First-principles data

Within TM, Cs<sub>2</sub>SnCl<sub>2</sub>At<sub>2</sub> (I4/mmm) (remark: doubtful: it includes the strain energy of another functional's geometry) is found to have a heat of formation of -1.46 eV per atom.